Calculated properties

Formula; Space group; Method; Remark; Top optical phonon [cm-1]
RbYS2; P63/mmc; rev-vdW-DF2; without LO-TO splitting; 311